Task: estimate the r²SCAN+D4 result for triclinic Ti3H4Se8 (P-1, #2).
Answer: formation enthalpy -0.75 eV per atom

Q: What does r²SCAN+rVV10 give for rhombohedral TlBiS2 (R-3m, #166)?
A: The formation enthalpy is -0.50 eV per atom.

Task: estimate the PBEsol result for trigonal NaIr2O6 (P-31m, #162).
Answer: formation enthalpy -0.93 eV per atom

Task: estimate the r²SCAN+rVV10 result for RbNbO2Cl2 (P21/m).
Answer: formation enthalpy -2.42 eV per atom

Task: estimate the optB86b-vdW result for In2Al2BiAs3 (P3m1).
Answer: formation enthalpy -0.19 eV per atom

Q: What does HSE06 give for tetragonal RbZn2AsTe (P4/mmm, #123)?
A: The formation enthalpy is -0.62 eV per atom.

Task: estimate the r2SCAN result for Mo2CH (P4/mmm).
Answer: formation enthalpy -0.01 eV per atom

Task: estimate the r²SCAN+rVV10 result for hexagonal Na3AgSn (P-6m2, #187).
Answer: formation enthalpy -0.06 eV per atom

Q: What does r2SCAN give for orthorhombic TiNiAs (Pnma, #62)?
A: The formation enthalpy is -0.83 eV per atom.

Q: What does r2SCAN give for Li2BaPb (Pmmn)?
A: The formation enthalpy is -0.53 eV per atom.

In the lab, Ag2PtBr6 (phase not stated) shows a formation enthalpy of -398 kJ/mol (single crystal, 298 K).
Task: estimate the r²SCAN+rVV10 result for Ag2PtBr6 (P312).
Answer: formation enthalpy -0.35 eV per atom

Task: estimate the r2SCAN result for tetragonal LuOs2Ge2 (I4/mmm, #139).
Answer: formation enthalpy -0.36 eV per atom

Q: What does r²SCAN+rVV10 give for hexagonal KLiO (P63/mmc, #194)?
A: The formation enthalpy is -1.53 eV per atom.

Q: What does r2SCAN give for rhombohedral Cs2KWO3F3 (R3m, #160)?
A: The formation enthalpy is -2.79 eV per atom.

Q: What does r²SCAN+rVV10 give for AgAuTe4 (P2/c)?
A: The formation enthalpy is -0.08 eV per atom.

In the lab, CuGaTe2 (I-42d) shows a formation enthalpy of -168.2 kJ/mol.
Q: What does r²SCAN+rVV10 give for orthorhombic CuGaTe2 (C222, #21)?
A: The formation enthalpy is -0.32 eV per atom.

Task: estimate the HSE06 result for orthorhombic Na3(N3)2F (Immm, #71).
Answer: formation enthalpy -0.54 eV per atom

Q: What does r2SCAN give for Zr2NbGe2 (P4/mbm)?
A: The formation enthalpy is -0.84 eV per atom.

Q: What does r2SCAN give for Mg5InGa (P4/mmm)?
A: The formation enthalpy is -0.13 eV per atom.

Q: What does r²SCAN+rVV10 give for tetragonal Ti2Nb2Hg (I4/mmm, #139)?
A: The formation enthalpy is -0.11 eV per atom.

Q: What does PBE give for orthorhombic LiBaCaAu (Pmmn, #59)?
A: The formation enthalpy is -0.42 eV per atom.

Q: What does r²SCAN+rVV10 give for Li2La2AsI5 (Cmmm)?
A: The formation enthalpy is -1.43 eV per atom.

Task: estimate the r²SCAN+rVV10 result for trigonal ScAuSb2 (P-3m1, #164).
Answer: formation enthalpy -0.44 eV per atom

Q: What does r2SCAN give for monoclinic LiAl(CN2)2 (C2/m, #12)?
A: The formation enthalpy is -0.62 eV per atom.

Task: estimate the r²SCAN+rVV10 result for cubic Rb3TlCl4 (Im-3m, #229).
Answer: formation enthalpy -2.01 eV per atom

Q: What does LDA give for hexagonal NaPbBi (P-6m2, #187)?
A: The formation enthalpy is -0.18 eV per atom.

Q: What does r2SCAN give for cubic Ca3Co4Si4 (I-43m, #217)?
A: The formation enthalpy is -0.51 eV per atom.

Task: estimate the r2SCAN result for Cu4SnP10 (R3m).
Answer: formation enthalpy -0.18 eV per atom

Task: estimate the r2SCAN result for NaSr3SbO6 (R-3c).
Answer: formation enthalpy -2.59 eV per atom

Task: estimate the r²SCAN+rVV10 result for monoclinic Sr5Cu6ThO12 (C2/m, #12).
Answer: formation enthalpy -2.15 eV per atom

Q: What does r²SCAN+rVV10 give for monoclinic Rb2SiTe3 (C2/m, #12)?
A: The formation enthalpy is -0.79 eV per atom.

Task: estimate the r²SCAN+rVV10 result for RbHg2SbBr2 (Amm2).
Answer: formation enthalpy -0.74 eV per atom